Simulation summary

KSm2AsS2 (P-3m1) by HSE06 hybrid DFT (remark: 4f levels left out) => calculated band gap 1.22 eV